Relaxed structures from a DFT study of O on Se's site in free-standing monolayer PdSe2 (pentagonal)

They can include metastable forms and reference structures, such as a clean host or a free molecule. Learned potentials proposed many of the starting structures, and made any amorphous part.

A slab (OPd24Se47, charge +1, net moment 1 μB), relaxed in HSE06:
72
Lattice="17.0428 11.6918 0 -17.0428 11.6918 0 0 0 17" pbc="T T F"
Se -14.202 10.154 7.612
Se 4.451 18.894 7.739
Se -1.119 1.245 7.793
Se -2.806 4.275 7.828
Se -6.92 7.232 7.818
Se -1.213 7.218 7.837
Se -8.523 10.163 7.79
Se -2.826 10.173 7.821
Se 14.142 10.168 7.785
Se 2.806 4.296 7.9
Se 4.418 7.228 7.919
Se 10.115 7.25 7.915
Se 8.518 10.144 7.913
Se 2.827 10.155 7.93
Se -12.71 13.066 7.865
Se -6.944 13.095 7.858
Se -1.226 13.121 7.879
Se 4.43 13.074 7.896
Se 10.138 13.074 7.891
Se -8.539 16.002 7.88
Se 2.828 16.018 7.879
Se 8.531 15.982 7.861
Se -2.835 16.051 7.852
Se -1.224 19.053 7.88
Pd -11.997 9.454 8.436
Pd -14.955 12.36 8.352
Pd -0.611 21.322 8.4
O 0.022 0.041 8.53
Pd -9.142 6.541 8.546
Pd -3.444 6.528 8.532
Pd -6.301 9.465 8.538
Pd 2.222 18.282 8.534
Pd -0.596 3.511 8.558
Pd 5.017 3.596 8.615
Pd 2.197 6.52 8.649
Pd 7.891 6.535 8.638
Pd -0.625 9.464 8.6
Pd -9.177 12.384 8.552
Pd -3.456 12.408 8.568
Pd 2.207 12.398 8.642
Pd 7.905 12.385 8.628
Pd 13.672 12.364 8.615
Pd -6.306 15.32 8.598
Pd 5.055 15.316 8.599
Pd 10.762 15.304 8.593
Pd -0.621 15.37 8.608
Pd -3.442 18.285 8.612
Pd 5.053 9.46 8.652
Pd 10.746 9.474 8.654
Se 1.59 20.571 9.127
Se -9.788 8.781 9.241
Se 1.582 2.823 9.304
Se -4.034 2.923 9.3
Se -0.03 5.791 9.322
Se -5.668 5.858 9.28
Se -4.074 8.765 9.26
Se -11.412 11.656 9.257
Se -5.679 11.693 9.286
Se 11.407 11.71 9.336
Se -9.791 14.598 9.327
Se -4.074 14.64 9.307
Se 7.278 14.624 9.344
Se -5.657 17.546 9.338
Se 0.015 17.631 9.329
Se 5.67 17.563 9.272
Se 5.667 5.821 9.355
Se 1.575 8.758 9.378
Se 7.274 8.767 9.388
Se -0.021 11.707 9.356
Se 5.68 11.698 9.365
Se 1.589 14.647 9.356
Se -4.054 20.505 9.355
